First-principles data

DFT (PBEsol) run on intermetallic Ti4Pt3 (#148), Mo incorporated on the Ti sublattice (Mo_Ti) (site 2 of 3), 1 in every 16 substituted finished: density of states N(E) averaged over approximately EF ± 0.4 eV = 0.930 states/eV per atom
vdW-DF2 run on intermetallic V5RuGa2 (#115), Nb incorporated on the vanadium sublattice (Nb_V) (site 1 of 2), 1 in every 20 substituted finished: density of states N(E) averaged over approximately EF ± 0.4 eV = 1.149 states/eV per atom
SevenNet-l3i5 (machine-learned potential) run on ordered Hf0.5Ti1.5Ni2GaBi (#5) finished: atomic volume = 17.8 Å^3/atom
DFT (PBEsol) run on intermetallic SrRuIr2Ga4 (#166), Co incorporated on the Ru sublattice (Co_Ru), 1 in every 4 substituted finished: ΔE_sub = 0.01 eV
r2SCAN meta-GGA run on intermetallic LaAl (#63), Cd incorporated on the Al sublattice (Cd_Al) (4-fold site), 6.25% Cd substitution finished: a-axis length = 9.471 Å, lattice constant b = 7.813 Å, lattice parameter c = 5.777 Å, mean dopant–neighbour distance over the 4 closest atoms = 2.845 Å, change in cell volume per atom = 0.630 %
HSE12s+SOC run on intermetallic ScPtAl (001) (#62), 3.8 Å slab finished: theoretical E_gap = 0.00 eV
r2SCANh run on Rb2ScAgF6 (rubidium scandium silver fluoride) (#148), Ti incorporated on the Sc sublattice (Ti_Sc), 1 in every 4 substituted finished: theoretical widest band gap in the vicinity of the Fermi level = 2.618 eV, theoretical occupied-unoccupied gap = 2.185 eV, net spin magnetization integrated over the cell = 1 μ_B, maximum local spin moment = 0.784 μ_B
r2SCAN meta-GGA run on Sr4ZnIn3 (P4/mmm), (110) surface, 11.1 Å film (remark: doubtful) finished: density of states N(E) averaged over approximately EF ± 0.2 eV = 0.520 states/eV per atom
r2SCAN meta-GGA run on B-Ta2O5, Mo incorporated on the Ta sublattice (Mo_Ta), 12.5% Mo substitution finished: net spin magnetization integrated over the cell = 1 μ_B, maximum local spin moment = 0.801 μ_B
r2SCAN+rVV10 run on B2 W0.5Mo0.5 (#221), Nb incorporated on the W sublattice (Nb_W), 25% Nb substitution finished: density of states N(E) averaged over approximately EF ± 0.4 eV = 0.470 states/eV per atom
HSE06 hybrid DFT run on SrSn2As2 (strontium tin arsenide) (#166), (11-20) surface, 6.3 Å slab finished: theoretical E_gap = 1.13 eV
DFT (PBEsol) run on intermetallic Zr6AuGa (#200), neutral Zr-on-Au antisite defect (Zr_Au), 32-atom supercell, elemental reference states finished: E_f = 2.75 eV
BEEF-vdW run on Li2Ga22Ge3 (lithium gallium germanide) (#1), widely separated impurity pair finished: density of states N(E) averaged over approximately EF ± 0.4 eV = 0.370 states/eV per atom
HSE06 hybrid DFT run on ordered Cd0.2Zn0.8Te (#82) finished: a-axis length = 9.841 Å, lattice parameter c = 6.232 Å, crystal density = 5.569 g/cm^3, average distance from each atom to its closest neighbor = 2.680 Å, minimum nearest-neighbour distance = 2.663 Å
PET-OMAD-S (machine-learned potential) run on famatinite-type In0.75Ga0.25As, neutral Ga vacancy (V_Ga), 32-atom supercell, elemental reference states finished: E_f = 3.02 eV
HSE06 hybrid DFT run on intermetallic Zr2V3W (#166), neutral vanadium-on-W antisite defect, cell size N_atoms = 24 finished: density of states N(E) averaged over approximately EF ± 0.4 eV = 1.230 states/eV per atom
DFT (PBEsol) run on TaVGe (tantalum vanadium germanide) (#129), neutral Ge vacancy (Vac_Ge), 24-atom supercell, elemental reference states finished: E_f = 3.33 eV
PET-OMAD-S (machine-learned potential) run on Sc6MoAs2 (scandium molybdenum arsenide) (#189), (10-10) surface, 18.8 Å slab finished: γ_surf = 1.04 J/m2
DFT-LDA run on Au3Ag4Sn2 (C2/m) finished: density of states N(E) averaged over approximately EF ± 0.2 eV = 0.336 states/eV per atom
PET-OMAD-S+D3(BJ) (machine-learned potential) run on Ca2In2S5 (calcium indium sulfide) (#164) finished: elastic modulus C44 = 7.89 GPa, νH = 0.376
HSE06 hybrid DFT run on Li2CuO2 (C2/m), N substituting for O, 1 in 12 (remark: doubtful) finished: theoretical widest band gap in the vicinity of the Fermi level = 1.014 eV
r2SCAN+rVV10 run on CsO (Cmce), P substituting for O, 1 in 16 finished: net spin magnetization integrated over the cell = 1 μ_B, maximum local spin moment = 0.168 μ_B
DFT (PBEsol) run on NiCu (P63/mmc), neutral Cu-on-Ni antisite, 36-atom cell (remark: doubtful) finished: density of states N(E) averaged over approximately EF ± 0.4 eV = 1.083 states/eV per atom, net spin magnetization integrated over the cell = 2.748 μ_B
PBEsol+D3(BJ) run on 1T-SiTe2 (P-3m1), I substituting for Te, 1 in 36 (remark: doubtful) finished: density of states N(E) averaged over approximately EF ± 0.4 eV = 0.417 states/eV per atom